Simulation summary

With rev-vdW-DF2, we obtain for Ir(CH2CHCHCH2)Cp adsorbed on Ir(100) a shortest bond from adsorbate C to surface Ir of 2.16 Å, a longest Ir-C bond length within the adsorbate of 2.47 Å and a longest C-C bond length within the adsorbate of 1.51 Å.